First-principles data

r2SCAN ΔSCF on r2SCAN+rVV10 geometries gives a Mo atom (in C5MoO5; bonded to 5 C, and to O of the surface) of reacted Mo(CO)6 (split into C5MoO5 (on Mo and O) and CO (on Mo)) on Mo(110), with half a layer of O in threefold hollows (2×1) (coverage 0.89 per nm²) (remark: its lab check passed, but had no case like this; other products may be lower; less sure for a transition metal in a compound) a core-level Mo 3d5/2 binding energy (from the Fermi level, calibrated to one measured line) of 228.18 eV, a core-level Mo 3d5/2 binding-energy shift (relative to the substrate's own line) of 0.29 eV, an initial-state part of the Mo 3d5/2 shift (relative to the substrate's own line) of -0.13 eV and a final-state (screening) part of the Mo 3d5/2 shift (relative to the substrate's own line) of 0.42 eV.